According to r²SCAN, InGa2Al2As5 in Cm (-2% biaxial strain in the (001) plane) has a longest Ga bond length in the first coordination shell of 2.456 Å and a lattice strain Δd/d0 of the (001) planes of 1.538 %.
At the PBEsol level, As1 Ga1 Ni2 in Pmc21 (+1% equibiaxial strain in (001)) shows a longest Ga bond length in the first coordination shell of 2.525 Å and a lattice strain Δd/d0 of the (001) planes of -1.155 %.
According to PBE, GaAlO3 in Cm (+1.6% biaxial strain in the (001) plane) has a longest Ga bond length in the first coordination shell of 2.133 Å and a lattice strain Δd/d0 of the (001) planes of -0.816 %.
According to PBE, ScGaAl2N4 in Cm (+0.8% biaxial strain in the (010) plane) has a longest Ga bond length in the first coordination shell of 2.049 Å and a lattice strain Δd/d0 of the (010) planes of -0.533 %.
At the PBEsol level, AlGa2N3 in Cc (-1.5% uniaxial strain along [100]) shows a longest Ga bond length in the first coordination shell of 1.952 Å and an average strain perpendicular to the loading direction of 0.387 %.
According to PBE, Sc2GaAl in Cmmm (+1.6% biaxial strain in the (100) plane) has a longest Ga bond length in the first coordination shell of 3.195 Å and a lattice strain Δd/d0 of the (100) planes of -1.359 %.
At the PBEsol level, ordered SrGa1.5Al2.5 in P2 (uniaxial strain ε = -2.4% along [001]) shows a longest Ga bond length in the first coordination shell of 2.675 Å and an average strain perpendicular to the loading direction of 0.673 %.
According to PBEsol, ordered Ga0.25Al0.75N in Pm (+2.25% equibiaxial strain in (001)) has a longest Ga bond length in the first coordination shell of 1.987 Å and a lattice strain Δd/d0 of the (001) planes of -1.372 %.
According to rev-vdW-DF2, Cu1 Ga1 O2 in Cmc21 has a longest Ga bond length in the first coordination shell of 1.992 Å.
According to r²SCAN, In3GaSe4 in Cmmm (+1.5% uniaxial strain along [001]) has a longest Ga bond length in the first coordination shell of 2.963 Å and an average strain perpendicular to the loading direction of -0.562 %.
At the PBEsol level, GaAlNP in Pmm2 (+1% biaxial strain in the (001) plane) shows a longest Ga bond length in the first coordination shell of 2.275 Å and a lattice strain Δd/d0 of the (001) planes of -1.149 %.
At the PBE level, B1 Ga3 N8 Sc4 in Pm (under 3 GPa) shows a longest Ga bond length in the first coordination shell of 2.112 Å and a ΔV/V of -2.069 %.